{"compound": "InZn2PN4", "space_group": "Pmn2_1, #31", "system": "Zr substitutional on In, substituted fraction x = 1/4", "method": "SOGGA", "remark": "doubtful: the moment doesn't fit the electron count, so bands are partly filled on this k-mesh", "total magnetization of the cell [μB]": 0.529, "highest spin moment of any atom [μB]": 0.306}
{"compound": "Sr2H2BrI", "space_group": "P4mm, #99", "system": "Se substitutional on I, substituted fraction x = 1/8", "method": "DFT (r2SCAN)", "total magnetization of the cell [μB]": 1, "highest spin moment of any atom [μB]": 0.634}
{"compound": "ScVCr2O6", "space_group": "R3", "system": "Mg substituting for Cr (site 1 of 2), 1 in 8", "method": "DFT (r2SCAN)", "total magnetization of the cell [μB]": 14, "highest spin moment of any atom [μB]": 2.532}
{"compound": "GeI2", "space_group": "P6_3mc, #186", "system": "Ga substitutional on Ge, substituted fraction x = 1/8", "method": "r2SCAN+rVV10", "remark": "doubtful: the moment doesn't fit the electron count, so bands are partly filled on this k-mesh", "total magnetization of the cell [μB]": 0.778, "highest spin moment of any atom [μB]": 0.254}
{"compound": "Rh2MnS4", "space_group": "I4_1/amd, #141", "system": "Pt substitutional on Rh, substituted fraction x = 1/8", "method": "AM05+U", "remark": "doubtful", "total magnetization of the cell [μB]": 0.222, "highest spin moment of any atom [μB]": 4.413}
{"compound": "AlIn2P3", "space_group": "C2, #5", "system": "Ru substitutional on In (site 2 of 3), substituted fraction x = 1/16", "method": "DFT (r2SCAN)", "total magnetization of the cell [μB]": 1, "highest spin moment of any atom [μB]": 0.476}
{"compound": "wurtzite InP", "system": "Ti substitutional on In, substituted fraction x = 1/24", "method": "DFT-PBEsol", "remark": "doubtful: the moment doesn't fit the electron count, so bands are partly filled on this k-mesh", "total magnetization of the cell [μB]": 0.751, "highest spin moment of any atom [μB]": 0.530}
{"compound": "Sn4ZrS6Se4", "space_group": "P3m1, #156", "system": "P substitutional on S (site 4 of 6), substituted fraction x = 1/18", "method": "N12", "total magnetization of the cell [μB]": 1, "highest spin moment of any atom [μB]": 0.276}
{"compound": "GaYMgS4", "space_group": "Imma, #74", "system": "neutral antisite Mg on the Ga sublattice, periodic cell with 28 atoms", "method": "vdW-DF2", "remark": "doubtful", "total magnetization of the cell [μB]": 0.147, "highest spin moment of any atom [μB]": 0.018}
{"compound": "Cu2CaSrF8", "space_group": "I-4, #82", "system": "In substitutional on Cu (site 2 of 2), substituted fraction x = 1/8", "method": "LDA+U", "total magnetization of the cell [μB]": 6, "highest spin moment of any atom [μB]": 0.771}
{"compound": "MgZnGa4O8", "space_group": "C2/m", "system": "Cd substituting for Ga (4-fold site), 1 in 8", "method": "BLYP+D3(BJ)", "total magnetization of the cell [μB]": 1, "highest spin moment of any atom [μB]": 0.246}
{"compound": "Li2Cs3Br5", "space_group": "Cm, #8", "system": "S substitutional on Br (3-fold site), substituted fraction x = 1/15", "method": "BEEF-vdW", "total magnetization of the cell [μB]": 1.001, "highest spin moment of any atom [μB]": 0.488}
{"compound": "Al7P2As5", "space_group": "Imm2", "system": "neutral P vacancy, 28-atom cell", "method": "optB88-vdW", "total magnetization of the cell [μB]": 0.955, "highest spin moment of any atom [μB]": 0.063}
{"compound": "Nb2BaO6", "space_group": "Pbam, #55", "system": "Pb substitutional on Nb, 25% Pb doping", "method": "r2SCAN+rVV10", "remark": "doubtful", "total magnetization of the cell [μB]": 1}
{"compound": "Ag3TeSe3Br", "space_group": "R3m, #160", "system": "As substitutional on Se, substituted fraction x = 1/12", "method": "LAK", "total magnetization of the cell [μB]": 1, "highest spin moment of any atom [μB]": 0.304}
{"compound": "InAgFr2Cl6", "space_group": "Fm-3m, #225", "system": "neutral In-site vacancy, periodic cell with 40 atoms", "method": "N12", "remark": "doubtful: the moment doesn't fit the electron count, so bands are partly filled on this k-mesh", "total magnetization of the cell [μB]": 1.75, "highest spin moment of any atom [μB]": 0.194}